Computed values

AM05 run on Pb3CdTe2S2 (Pmmm) finished: E_f = -0.29 eV atom⁻¹
LDA run on Cu₃BiS₂Te₂ (Cmm2, no. 35) (remark: doubtful: it includes the strain energy of another functional's geometry) finished: E_f = 0.13 eV atom⁻¹
PBEsol run on ordered Cs₀.₇₅Rb₀.₂₅Sr₀.₅Ca₀.₅As (Fmm2, no. 42) finished: E_f = -0.83 eV atom⁻¹
LDA run on Al8PAs6Sb (R3m) (remark: doubtful: it includes the strain energy of another functional's geometry) finished: E_f = -0.42 eV atom⁻¹
MACE-MPA-0 (machine-learned potential) run on Ta₂VSi₂Ge (Cmmm, no. 65) finished: E_f = -0.18 eV atom⁻¹
PBEsol run on TaTiSi (I4/mmm, no. 139) finished: E_f = -0.63 eV atom⁻¹
PET-OMat-S (machine-learned potential) run on ordered NiIn₀.₂₅Al₀.₇₅ (P4/mmm, no. 123) finished: E_f = -0.51 eV atom⁻¹
PBEsol run on BaSr₂HfSn₂O₉ (P3m1, no. 156) finished: E_f = -2.67 eV atom⁻¹